Computed values

[PET-OMat-S (machine-learned potential)] Hf3Cu in P4/mmm: bulk modulus = 115 GPa
[PET-MAD-S 1.6 (machine-learned potential)] YPd2Sn in P63/mmc: bulk modulus = 105 GPa
[DFT-PBEsol] Ca4InSb in P4/mmm: bulk modulus = 31 GPa
[SevenNet-l3i5 (machine-learned potential)] Hf3TiZr8N4 in C2/m: bulk modulus = 123 GPa
[PET-OMAD-S (machine-learned potential)] Ti2Pt2GeSi in R3m: bulk modulus = 164 GPa
[PET-OMat-S+D3(BJ) (machine-learned potential)] In2Ga3P2Sb3 in Cm: bulk modulus = 55 GPa
[DFT-PBEsol] Sc3HfCu2 in P4/mmm: bulk modulus = 91 GPa
[MACE-MPA-0 (machine-learned potential)] MgYPdAg in F-43m: bulk modulus = 68 GPa